Calculated properties

Task: estimate the HISS result for interstitial H near the interface of ZrO2/SiO2 on Si(001) (0.7 Å into the amorphous SiO2 from interface 2, the first interface of SiO2 with ZrO2, bonded to 1 O at charge +1, bonded to 1 Zr at charge -1) (remark: one site in one model; the H stays a proton, with its electrons on the stack's own atoms; its depth differs with its charge; the same calculation in HSE06 missed its lab check).
Answer: effective electron correlation energy, U_eff, of the defect in charge state 0 -4.08 eV

Q: What does r2SCAN meta-GGA give for N substituting for O near the interface of Al2O3 on Al0.25Ga0.75N(0001) (1.0 Å from interface 1 into the amorphous Al2O3 layer, Ga-polar Al0.25Ga0.75N(0001) in contact with a-Al2O3, site with 2 Al, 1 Ga nearest neighbours) (remark: one site in one model; includes a wider rearrangement of the stack; not converged with the cell's size; the same calculation in HSE06 missed its lab check)?
A: The effective electron correlation energy, U_eff, of the defect in charge state +1 is -0.82 eV.

Q: What does r2SCAN meta-GGA give for low-density a-InGaZnO4 (5.53 g/cm³) with interstitial O (at a site where it rests at charge 0 as a peroxide ion, with O bonded to Zn at 2.00 Å, In at 2.16 Å, and O bonded to Zn at 2.06 Å, Zn at 2.11 Å, In at 2.28 Å) (remark: a learned potential made the glass; not checked against measurements, and a related check on crystals missed; a single hole may be bound too weakly; one site in one model; includes a lasting rearrangement of the glass)?
A: The effective electron correlation energy (U) is -0.51 eV.

Q: What does r2SCAN meta-GGA give for O_i near the a-HfO2/a-Al2O3 interface (site 0.1 Å deep on the a-Al2O3 side of interface 2, coordination 1 Al + 2 Hf + 1 O for q = 0, 1 Al + 2 Hf for q = -2) (remark: one site in one model; not converged with the cell's size; the same calculation in HSE06 missed its lab check)?
A: The effective electron correlation energy, U_eff, of the defect in charge state -1 is -0.16 eV.

Q: What does TASK give for interstitial H in the GeO2/Ge(110) interface region (2.4 Å into Ge, measured from interface 2, 2 Ge bonds (q = +1), 1 Ge bonds (q = -1)) (remark: one site in one model; the same calculation in HSE06 missed its lab check)?
A: The effective electron correlation energy, U_eff, of the defect in charge state 0 is -0.65 eV.

Q: What does TASK give for Al_Si near the SiO2/Al0.25Ga0.75N polar-face interfaces (5.7 Å into amorphous SiO2 from interface 2 (N face, (000-1), of Al0.25Ga0.75N), site bonded to 4 O) (remark: one site in one model; includes a wider rearrangement of the stack; involves a charge at which the stack's own anions bond to each other; not converged with the cell's size; the same calculation in HSE06 missed its lab check)?
A: The effective electron correlation energy, U_eff, of the defect in charge state +1 is -0.70 eV.

Q: What does HSE06 hybrid DFT give for an O vacancy near the interface of orthorhombic HfO2(100) on amorphous SiO2 (0.4 Å into the orthorhombic HfO2 from interface 2, at a site bonded to 2 Hf) (remark: one site in one model; this method missed its lab check)?
A: The effective electron correlation energy, U_eff, of the defect in charge state +1 is -0.12 eV, the effective electron correlation energy, U_eff, of the defect in charge state 0 is 0.84 eV and the effective electron correlation energy, U_eff, of the defect in charge state -1 is -0.25 eV.

Q: What does HSE06 hybrid DFT give for interstitial H near the Si3N4/GaN(1-100) interface (0.0 Å from interface 2 on the GaN side, binds 1 N when charged +1 and 1 Si when charged -1) (remark: one site in one model; the defect moves or rebonds away from this site; the H stays a proton, with its electrons on the stack's own atoms; its depth differs with its charge; this method missed its lab check)?
A: The effective electron correlation energy, U_eff, of the defect in charge state 0 is -1.25 eV.

Task: estimate the r2SCAN meta-GGA result for interstitial hydrogen near the Si(001)/SiO2 interface (model 2) (1.4 Å into Si, measured from interface 1, 2 Si bonds (q = +1), 1 Si bonds (q = -1)) (remark: one site in one model; includes a wider rearrangement of the stack; the same calculation in HSE06 missed its lab check).
Answer: effective electron correlation energy, U_eff, of the defect in charge state 0 0.40 eV

Task: estimate the r2SCAN meta-GGA result for O_i near the a-HfO2/a-InGa3Zn2O8 interface (0.0 Å into a-HfO2 from interface 2, q = +2: 2 O neighbours, q = -2: 2 Hf + 1 In + 1 Zn neighbours) (remark: one site in one model; includes a wider rearrangement of the stack; the defect moves or rebonds away from this site; not converged with the cell's size; its depth differs with its charge; the same calculation in HSE06 missed its lab check).
Answer: effective electron correlation energy, U_eff, of the defect in charge state 0 0.91 eV

Task: estimate the HISS result for a C vacancy near the interface of nitrided SiO2 on the polar faces of 4H-SiC (6.4 Å into the 4H-SiC from interface 1, the Si face, (0001), of 4H-SiC against nitrided SiO2, at a site bonded to 4 Si) (remark: one site in one model; the same calculation in HSE06 missed its lab check).
Answer: effective electron correlation energy, U_eff, of the defect in charge state +1 0.09 eV, effective electron correlation energy, U_eff, of the defect in charge state 0 1.28 eV and effective electron correlation energy, U_eff, of the defect in charge state -1 0.15 eV

Task: estimate the r2SCAN+rVV10 result for V_O near the interface of amorphous SiO2 deposited on monolayer MoS2 (4.0 Å from interface 2 in a-SiO2, coordinated by 2 Si) (remark: one site in one model; the same calculation in HSE06 missed its lab check).
Answer: effective electron correlation energy, U_eff, of the defect in charge state +1 -0.25 eV